HSE06 gives monoclinic BaBi2O3S3 (Cm, No. 8) a density of 5.897 g/cm³, an average nearest-neighbour interatomic distance of 2.314 angstrom, a lattice parameter along the a axis of 6.244 angstrom, a unit-cell edge length b of 10.22 angstrom, a c lattice constant of 6.190 angstrom and a lattice parameter β (conventional cell) of 94.21 degrees.
r2SCAN gives tetragonal Al3Cu2 (I4/mmm, No. 139) a density of 5.023 g/cm³, an average nearest-neighbour interatomic distance of 2.605 angstrom, a lattice parameter along the a axis of 2.750 angstrom, a c lattice constant of 18.18 angstrom and a ⟨d_NN⟩ (Cu site, 8-fold coordination) of 2.605 angstrom.